PbC5 (lead carbide) [P3m1, no. 156] by PBEsol → density of electronic states g(E) within roughly 0.2 eV on either side of the Fermi level 0.176 states/eV per atom
Pb3GeSn2 [P3m1] by PBE → density of electronic states g(E) within roughly 0.2 eV on either side of the Fermi level 0.222 states/eV per atom
WTaGeSi3 [Cm] by optB88-vdW → density of electronic states g(E) within roughly 0.2 eV on either side of the Fermi level 0.247 states/eV per atom
hexagonal MnNiGe [P6_3/mmc, no. 194], -3% biaxial (0001) strain at constant perpendicular cell length by PBE → density of electronic states g(E) within roughly 0.2 eV on either side of the Fermi level 0.590 states/eV per atom, spin polarization near E_F -5.04 %, largest local magnetic moment (spin contribution) 2.605 Bohr magnetons, strain energy per atom 27.86 meV per atom, average in-plane stress (tensile positive) -13.11 GPa
LiSc2Ga2 intermetallic [P4/mbm, no. 127], (100) biaxial strain, ε = -1.2% by WC → density of electronic states g(E) within roughly 0.2 eV on either side of the Fermi level 0.762 states/eV per atom
PtNiSi (platinum nickel silicide) [F-43m, no. 216] by vdW-DF2 → density of electronic states g(E) within roughly 0.2 eV on either side of the Fermi level 0.512 states/eV per atom, mean carrier speed at the Fermi energy 5.722 10⁵ m/s
Li2HgSn intermetallic [F-43m, no. 216] by PBE (remark: doubtful) → density of electronic states g(E) within roughly 0.2 eV on either side of the Fermi level 0.118 states/eV per atom
Sn2PbSi (tin lead silicide) [Pmm2, no. 25], (001) biaxial strain, ε = -1.5% by LAK (remark: doubtful) → density of electronic states g(E) within roughly 0.2 eV on either side of the Fermi level 0.085 states/eV per atom
PbSiGe2 [P3m1, no. 156], cell parameters taken from SnSiGe2 by PBEsol → density of electronic states g(E) within roughly 0.2 eV on either side of the Fermi level 0.125 states/eV per atom
ordered GaP0.5Sb0.5 [R3m, no. 160], (0001) biaxial strain, ε = +0.5% by PBE → density of electronic states g(E) within roughly 0.2 eV on either side of the Fermi level 0.050 states/eV per atom, strain energy per atom 0.399 meV per atom, average in-plane stress (tensile positive) 0.622 GPa
CoAg2Cu intermetallic [P-6m2, no. 187] by PBEsol → density of electronic states g(E) within roughly 0.2 eV on either side of the Fermi level 0.766 states/eV per atom, mean carrier speed at the Fermi energy 4.174 10⁵ m/s, spin polarization near E_F -59.83 %, largest local magnetic moment (spin contribution) 1.835 Bohr magnetons
A15 V3Sn, (001) biaxial strain, ε = +1% by PBE → density of electronic states g(E) within roughly 0.2 eV on either side of the Fermi level 1.455 states/eV per atom, strain energy per atom 1.250 meV per atom, average in-plane stress (tensile positive) 1.777 GPa
TiIrCoNi intermetallic [Pmmm, no. 47] by PBE → density of electronic states g(E) within roughly 0.2 eV on either side of the Fermi level 0.867 states/eV per atom, mean carrier speed at the Fermi energy 2.859 10⁵ m/s, spin polarization near E_F -23.67 %, largest local magnetic moment (spin contribution) 0.979 Bohr magnetons
CoPtNi intermetallic [P3m1, no. 156] by PBEsol → density of electronic states g(E) within roughly 0.2 eV on either side of the Fermi level 1.173 states/eV per atom, mean carrier speed at the Fermi energy 3.267 10⁵ m/s, spin polarization near E_F -70.41 %, largest local magnetic moment (spin contribution) 1.813 Bohr magnetons, Drude plasma energy ħω_p averaged over directions 6.649 eV, in-plane Drude plasma frequency 7.177 eV
PdAuSn8 [C222] by PW91 → density of electronic states g(E) within roughly 0.2 eV on either side of the Fermi level 0.428 states/eV per atom
HfCo2 intermetallic [Fd-3m, no. 227], at 9 gigapascals by PW91 → density of electronic states g(E) within roughly 0.2 eV on either side of the Fermi level 1.197 states/eV per atom